First-principles data

α-cristobalite SiO2(101) surface with 4.9 single silanol groups/nm², reaction O-Al(NMe2)2* + H2O → O-Al(NMe2)(OH)* + HNMe2 (co-reactant's ligand exchange; following O-H* + Al(NMe2)3 → O-Al(NMe2)2* + HNMe2; the grafted Al is bonded to one O and one OH of the surface), lateral cell size 1.63 nm² by HSE06-D3(BJ)//r²SCAN+rVV10 with a ωB97M-V cluster correction (remark: not checked against measurements; includes a rearrangement of the surface) → E_ads before reaction (negative = bound) -0.74 eV
F-43m phase of ZnTe with N-for-Te substitution at 6.25% of the Te positions (doping level 1.1×10²¹ cm⁻³), non-SOC calculation, ordered array of charge-neutral dopants, undoped r2SCAN+rVV10 cell parameters by LAK on r²SCAN geometries (remark: the same calculation in HSE06 missed its lab check) → blue shift of the absorption edge -0.209 eV, optical effective mass of holes m*_opt 0.592 mₑ, bare free-carrier plasmon energy 1.61 eV
La2O3 in non-crystalline form, reaction La-O + HBr → La-Br + H-O of one molecule with one La-O bond, mean from a sample of 3 typical bonds by rev-vdW-DF2 on r²SCAN+rVV10 geometries (remark: the same calculation in r2SCAN+rVV10 missed its lab check on reaction energies; a learned potential made the glass; the search is unsure in glasses with a metal; at some sites the attacked bond doesn't fully break; at some sites it includes a lasting rearrangement of the glass) → overall reaction energy from the free gas molecule and guest-free glass to the product (negative if downhill) -0.92 eV
monoclinic HfO2, Si_{Hf}–Nb_{Hf} center, charge -1, spin 1, about C1 symmetry, nucleus: O with 3 Hf at 2.11 to 2.24 Å and 1 Nb at 2.22 Å, 2.22 Å from the atom with the most spin by DD-PBE0 on HSE06 geometries → isotropic hyperfine parameter a for ¹⁷O 0.55 MHz, axial component of the ¹⁷O hyperfine tensor, (A∥ − A_iso)/2 1.71 MHz, CQ(¹⁷O) -0.85 MHz, spin density integrated over the atom's Voronoi cell 0.067 electrons
h-BN (space group P63/mmc), C_{N}–B_{N} center, at the measured lattice, charge +3, atom: B with 1 C at 1.54 Å, 2 N at 1.54 to 1.57 Å and 1 B at 1.93 Å, part of the defect by r²SCAN ΔSCF (remark: such values missed their lab check, which had only other elements) → B 1s core-level binding energy shift from the defect-free crystal 4.07 eV, initial-state B 1s binding-energy shift with respect to the pristine crystal 4.98 eV, screening contribution to the B 1s binding-energy shift with respect to the pristine crystal -0.91 eV
Si(100)-(2×1):Cl with one Cl per dimer atom, etch step (*Si)2(*SiCl)CCl → the surface without it + CCl2(g) (CCl2 leaving, with its neighbour's Cl; C in place of the reacting Si atom), 1.18 nm² slab model by RPBE//r²SCAN+rVV10 (remark: r2SCAN+rVV10 missed its lab check on barriers; a spin crossing wasn't calculated; for the first to leave a perfect terrace; the products lie above the transition state; the saddle covers only part of the step) → reaction barrier height 4.59 eV
a-InGaZnO4 (cooling rate 270 K/ps), O atom (neighbours Ga at 1.81 Å (which has 4 O), Zn at 1.95 Å (5 O), In at 2.14 Å (5 O)), defect-free quenched configuration #6, spectral broadening 1 eV, measured ZnO peak used as the energy calibration standard by LAK with a full core hole on r²SCAN geometries (remark: not checked against measurements; a learned potential made the glass) → O K-edge absorption cross section at the 1st of 2 peaks 0.77 Mb, O K-edge XAS intensity at the top of peak 2 of 2 (as a cross section) 0.77 Mb
an extra Sb atom in amorphous Ta4N5, relaxed from the largest voids, mean over sites by r2SCAN (remark: this method missed its lab check; a learned potential made the glass; single hops understate the barrier to diffusion) → lowest single-hop migration barrier 2.81 eV
amorphous oxide with a metal composition of In:Ga:Zn = 2:3:1, O atom (neighbours Ga at 1.81 Å (which has 4 O), Ga at 1.97 Å (6 O), In at 2.16 Å (6 O)), defect-free, melt-quenched sample 4 by LAK ΔSCF on r²SCAN geometries (remark: not checked against measurements; a learned potential made the glass) → O 1s core-level shift (CLS) from the mean O binding energy in the pristine film -0.47 eV
Ge(100)-(2×1):H, one H per surface dimer atom, reaction Ge-H* + ZrCl4 → Ge-ZrCl3* + HCl (ligand exchange on a hydrogen-ended surface), lateral cell area of 1.28 nm² by RPBE//r²SCAN+rVV10 (remark: not checked against measurements) → reactant adsorption energy (negative if bound) 0.51 eV, energy of reaction between isolated reactants and isolated products 1.47 eV, energy change from separated reactants to products still adsorbed on the surface 1.63 eV, desorption energy of the gas-phase product -0.15 eV
cubic AlAs, H_{i}–V_{As} center, charge +2, C3v symmetry, local vibrational mode: the 3rd highest of 3, mostly of atoms other than the defect's H, in a phonon gap by PBEsol at r²SCAN's lattice (remark: its lab check passed, but had no case like this) → ω_harm (64-site cell, 1 k-point) 265 1/cm
Li-for-Ru substitution in amorphous Ru50Ti50, averaged over sites by r2SCAN (remark: not checked against measurements; a learned potential made the glass; only 2 sites gave a value; sites were chosen for an easy hop of the host's atom) → Em (hop into adjacent Ru vacancy) 0.36 eV
AlSb (space group F-43m), recoiling Al atom, bonded to 4 Sb, 144-atom cell at 0 K, kicked about 3° off [110], 38° from pointing at a bonded neighbour, on a line that passes 0.2 Å from the Al atom 4.4 Å ahead by r²SCAN molecular dynamics → maximum excursion d_max of the primary knock-on atom (PKA) following a recoil of 17.2 eV 6.29 Å, maximum excursion d_max of the primary knock-on atom (PKA) following a recoil of 20.6 eV 6.45 Å, maximum excursion d_max of the primary knock-on atom (PKA) following a recoil of 22.6 eV 6.85 Å, maximum excursion d_max of the primary knock-on atom (PKA) following a recoil of 24.8 eV 9.62 Å
V2AlC (space group P63/mmc), tungsten diffusion via vacancies, Al-site substitutional–vacancy pair, vacancy also on the Al site by optB86b-vdW on r²SCAN geometries (remark: the same calculation in r2SCAN missed its lab check; diffusion in real samples may be far faster) → activation energy of diffusion with equilibrium vacancies, referenced to bulk Al 4.22 eV
F guest atoms at the symmetric (11-23)[1-100] tilt boundary of hcp Ru, Ru-site substitution, solute areal density 3.63 nm⁻² by PBEsol + Landauer transport (remark: the same calculation in r2SCAN missed its lab check on pure metals' clean boundaries; the solute changed the boundary's structure; may not be converged) → excess specific resistance relative to the clean boundary 0.162 fΩ m², resistance-area product 0.810 fΩ m², mean probability of electron backscattering at the interface 58.4 %, conductance per area from the Landauer formula 0.7208 ×10¹⁵ S/m²
WC (space group P-6m2), iron diffusion via vacancies, C-site substitutional–vacancy pair, vacancy also on the C site by PBEsol on r²SCAN geometries (remark: the same calculation in r2SCAN missed its lab check; an upper bound; a lower path may be missing) → activation energy of diffusion at a fixed vacancy concentration 1.57 eV
Al(dmap) adsorbed on Al/Cu-terminated η2-CuAl(001) (axes b < c < a), dmap: 1-dimethylamino-2-propoxide by RPBE//rev-vdW-DF2 (remark: the same calculation in rev-vdW-DF2 missed its lab check) → E_form (ref. Al(s), CH4(g), H2O(g), NH3(g), H2(g)) 4.34 eV
surface step CH3NCH* + O* → CH3NC* + OH* on the (111) face of nickel by rev-vdW-DF2 → d(C–H) at the transition state for the bond being cleaved 1.39 Å, d(H–O) at the transition state for the incipient bond 1.25 Å, magnitude of the imaginary frequency at the transition state in the rigid-slab approximation 1550 1/cm, Bader charge on the adsorbate in the transition state (net) -1.00 e, ΔZPE‡ (forward) -0.18 eV
a shorted capacitor of tetragonal (P42/nmc) Hf0.5Zr0.5O2 (100) between O-ended RuO2(100) electrodes, 8 cation planes thick, ordered alloy, clamped to the polar phase's lattice, pseudocubic indices, fourfold axis in the plane along the polar phase's long axis, rutile RuO2 strained to fit the film, abrupt single-domain model by PBEsol with a finer k-mesh on r²SCAN+rVV10 geometries (remark: not checked against measurements; an electrode reconstructed; an energy is sensitive to spin; the reference film became distorted at an interface) → total energy referenced to the corresponding polar-phase capacitor -8 meV per formula unit
a-InGaO (In:Ga = 3:1), O atom (bonded to 2 In and 1 Ga; to 3 In and 1 Ga without the defect; 3.56 Å from the defect) at an O vacancy holding two H (charge +2; as one H on metal and a hydroxyl; the missing O was bonded to 4 In; nearest metals In at 2.2 Å, In at 2.2 Å, In at 2.2 Å, In at 2.7 Å and In at 3.8 Å) by r2SCAN (remark: such values missed their lab check; a learned potential made the glass) → nuclear quadrupole coupling constant C_Q of ¹⁷O 2.97 MHz, ηQ 0.83
(Mg, Ge)-codoped GaN in the rocksalt structure (12.5% and 12.5% of cation sites, respectively), stress-free, Ga36Mg6Ge6N48 SQS supercell, one configuration by LDA (remark: the same calculation in r2SCAN+rVV10 missed its lab check) → relative energy (wurtzite phase = 0) 672.2 meV per formula unit
the reaction H2* → 2 H* on Rh(111) precovered with 2.5 Me-amd per nm², 1.57 nm² cell, Me-amd: N,N'-dimethylacetamidinate by RPBE//rev-vdW-DF2 → reverse activation energy relative to the separately adsorbed products 0.67 eV, transition-state energy relative to the gas-phase reactant -0.01 eV
gas-phase dissociative ionization e⁻ + Zr(NCO)(NMe2)3 → Zr(NMe2)3 + NCO⁺ + 2 e⁻ by ωB97M-V//ωB97X-D3(BJ) (remark: not checked against measurements) → thermochemical threshold at 0 K 17.13 eV
WO3 (space group P21/c), point defect Au_{W}, Δμi = 0 for all elements, relative to the elemental phases by rev-vdW-DF2 with HSE06 band edges (remark: not checked against measurements) → formation energy (EF = Eg/2) 11.66 eV, favoured charge state with the Fermi energy at the middle of the band gap -1 e
an adatom of H on free-standing monolayer BiOCl by dielectric-dependent range-separated hybrid r²SCAN (remark: the defect holds the carrier little better than the perfect sheet does; such values missed their lab check) → charge-state transition level (2−/1−) referenced to the VBM 4.87 eV, charge-state transition level (2−/1−) under the CBM 0.06 eV, ε(-1/-2) vs. vacuum -3.94 eV
aqueous Si(GeH3)(OH)2-GeH3 + HF reaction (Si–Ge cleavage, SiGe cluster model), extra explicit waters: 4, etchant: 1 M, mechanism: associative by ωB97M-V/SMD//B3LYP-D4 (remark: this method missed its lab check; in ωB97M-V/SMD it lies below a neighboring minimum, so is no barrier from that side) → Gibbs free energy of TS3 (H transfer) relative to the separated reactants at 25 °C 31.9 kJ/mol
bilayer model 2 of a-SiO2 on top of a-InGaZnO4, In atom (bonded to 5 O at 2.08 to 2.17 Å; 5.2 Å from the defect's centre; 1.2 Å into the amorphous InGaZnO4 from the interface) at an O vacancy with added H (charge +3; 2.4 Å into the amorphous InGaZnO4 from the interface) in a stack by r²SCAN ΔSCF on HSE06 geometries (remark: atoms' shifts narrowly missed their lab check; one small model of the interface; includes a wider rearrangement of the stack; an unsure alignment; atoms move off their sites; the passivant doesn't stay bonded at the defect) → In 3d BE shift vs. the same atom without the defect 0.30 eV
PtAl2 (space group Fm-3m), V_Al–C complex, 4 Al and 1 Pt around the C atom, Pt of the host moved out of lattice position by r2SCAN (remark: not checked against measurements; the lowest interstitial has a host atom off its site, which may take a high barrier to reach; in the undisturbed crystal it would dissolve less, bind to vacancies more strongly and perhaps move faster) → ZPE-uncorrected E_bind(C_i–vacancy) with attraction taken as positive 0.57 eV, E_bind(C_i–vacancy) incl. ZPE (attraction positive) 0.56 eV
cubic Y2O3 (space group Ia-3), Ca on Y's site next to Ge on Y's site, charge +2, spin 1, on the Y site with 6 O at a mean 2.28 Å and the Y site with 6 O at a mean 2.28 Å, about C1 symmetry, nucleus: O with 4 Y at 2.20 to 2.36 Å, 2.76 Å from the atom with the most spin by r²SCAN on HSE06 geometries → CQ(¹⁷O) 1.23 MHz, spin density integrated over the atom's Voronoi cell 0.091 electrons
NbF5 + In(CH3)3 → Nb(CH3)F4 + In(CH3)2F (gas-phase ligand exchange) by transition-state theory with Eckart tunneling on ωB97M-V//ωB97X-D3(BJ) (remark: not checked against measurements; in ωB97M-V at 300 °C it's limited by the products' separation, so only an upper bound; overstated, as the saddle lies below the reactants) → log10 k_HPL at 100 °C (k in cm³/molecule/s) -14.7, log10 k_HPL at 200 °C (k in cm³/molecule/s) -13.5, log10 k_HPL at 300 °C (k in cm³/molecule/s) -12.7, log10 k_HPL at 400 °C (k in cm³/molecule/s) -12.3
the gas-phase protolysis RuH(O)F3 + H2 → RuH2(O)F2 + HF by transition-state theory with Eckart tunneling on PBE0-D3(BJ)//ωB97X-D3(BJ) (remark: the same calculation in ωB97M-V missed its lab check on rates; a species has a lower, rearranged form) → log10 k_HPL at 100 °C (k in cm³/molecule/s) -25.7, log10 k_HPL at 200 °C (k in cm³/molecule/s) -22.9, log10 k_HPL at 300 °C (k in cm³/molecule/s) -21.0, log10 k_HPL at 400 °C (k in cm³/molecule/s) -19.6
a free-standing (101) film of 8 cation layers cut from polar orthorhombic (Pca21) ZrO2, polar axis c, in-plane lattice relaxed, with areas as cut, bare, faces named by its polarization as cut by one-shot HSE06 on r²SCAN+rVV10 orbitals and geometries (remark: not checked against measurements; the film left that phase as it relaxed, and what it became depends on the search; the k-mesh can miss a band edge) → ionisation potential at the negatively polarised face 6.68 eV, EA (positive polar face) 1.45 eV, electron affinity (negative polarization face) 1.44 eV, theoretical energy gap (counting any surface states) 5.23 eV